r2SCAN gives an O atom (neighbours Zn at 1.79 Å (which has 3 O), Ga at 1.87 Å (4 O), In at 2.39 Å (6 O); 3.52 Å from the defect) at an O vacancy (charge +1; the missing O was bonded to 1 In, 1 Ga and 2 Zn; nearest metals Zn at 2.1 Å, Ga at 2.2 Å, In at 2.4 Å, Zn at 2.9 Å and Zn at 2.9 Å) in low-density amorphous structure of InGaZnO4 at 4.75 grams per cubic centimetre (remark: a learned potential made the glass; this form is never the stable one in HSE06) a spin-up minus spin-down s-electron count in the atomic PAW sphere of 0.002 electrons and a p component of the local spin magnetization in the PAW sphere of 0.042 electrons.